the intermediate in the aqueous cleavage of the Ga-N bond of GaCl2(H2O)-NHGa(OH)2(H2O) (a cluster model of GaN) by H2O2 (keeping its O-O bond), 3 further explicit waters, etchant at 1 mol/L, a path on which the metal first binds the new group; at this point: with the bond whole and a new group other than water on the metal; ωB97M-V/SMD//B3LYP-D4; Ga-N Wiberg bond order (bond to the leaving group): 0.55; intrinsic atomic orbital charge on the central Ga: 1.03 e; intrinsic atomic orbital charge on the leaving N: -0.95 e
the intermediate in the aqueous cleavage of the Ga-N bond of GaF2(H2O)-NHGa(OH)2(H2O) (a cluster model of GaN) by H3PO4, 3 further explicit waters, etchant at 1 mol/L, a path on which the metal first binds the new group; at this point: with the bond whole and a new group other than water on the metal; ωB97M-V/SMD//B3LYP-D4; Ga-N Wiberg bond order (bond to the leaving group): 0.48; intrinsic atomic orbital charge on the central Ga: 1.33 e; intrinsic atomic orbital charge on the leaving N: -0.95 e